Computed values

Cu2ZnIn2SeS4 in Cm / HSE06 hybrid DFT / calculated band gap: 0.9 eV
Ge$_2$HfTiO$_6$ in #160 / DFT (PBEsol) / energy of formation: -2.4 eV per atom
Ta3C2N in Ama2 / DFT (PBEsol) / volume: 12 Å³ per atom
monoclinic iron orthoniobate in #13, neutral niobium interstitial (Nb$_{\mathrm{i}}$), 24-atom cell / HSE06 hybrid DFT (remark: doubtful: a label or description may not fit the structure that was computed) / net spin moment of the cell: 15 μB